Calculated properties

Task: estimate the revPBE+D3(BJ) result for In4GaAs2Bi3 (I-4m2) (remark: doubtful).
Answer: average DOS within approximately ±0.2 eV of the Fermi level 0.122 states/eV per atom

Q: What does MACE-MPA-0 (machine-learned potential) give for Ag2CdSiSe4 (Ama2)?
A: The average volume per atom is 27 Å³ per atom.

Task: estimate the MACE-MPA-0 (machine-learned potential) result for PbSi2C2Sn (Imm2).
Answer: frequency of the lowest Γ-point optical mode (negative values denote imaginary frequencies) 29.18 cm^-1

Q: What does DFT-PBEsol give for ZrHf2TiS8 (C222) (remark: doubtful: it includes the strain energy of another functional's geometry)?
A: The formation energy from the elements is -1.4 eV atom⁻¹.